Crystal & Space group & System & Theory & Remark & Computed electronic band gap [eV] & lab value \\
\hline
CsRbAuP & Ama2 & (010)-oriented surface, 11.4 Å film & DFT (LDA) & - & 0.00 & - \\
K$_{4}$AgCl$_{5}$ & I4 & (100)-oriented surface, 9.5 Å film & DFT-HSE06 & - & 4.52 & - \\
CaY$_{2}$Ag$_{6}$ & P6/mmm & (10-10)-oriented surface, 14.0 Å film & DFT-HSE06 & - & 0.00 & - \\
Ag$_{2}$GeTe$_{3}$ & Cc & - & HSEsol+SOC & - & 0.15 & Ag2GeTe3 (phase not stated): band gap = 0.25 eV (electrical) \\
Ag$_{2}$HgSiSe$_{3}$Te & Cm & (010)-oriented surface, 12.5 Å film & HISS+SOC & - & 1.90 & - \\
D03 V$_{3}$Al & - & (110)-oriented surface, 6.4 Å film & vdW-DF-C09 & - & 0.00 & bulk V3Al (phase not stated): band gap = 0 eV (a metal, no gap) \\
SmZn$_{2}$Al$_{2}$ & I4/mmm & (100)-oriented surface, 8.3 Å film & DFT-PBEsol & not the ground state & 0.00 & - \\
K$_{3}$F$_{2}$Br & Immm & - & HSEsol & - & 5.74 & - \\
Cr$_{3}$Mo$_{3}$Ge$_{2}$ & R32 & - & DFT-PBEsol & - & 0.00 & - \\
Na$_{2}$AgCl$_{3}$ & I4/mmm & (001)-oriented surface, 8.3 Å film & AM05 & - & 2.42 & - \\
W$_{2}$SeTe$_{3}$ & Cm & sheet, 3 layers & r2SCAN+rVV10 & - & 0.75 & - \\
HfPt3Se8 & C2/m & - & HSE12s+SOC & - & 0.71 & - \\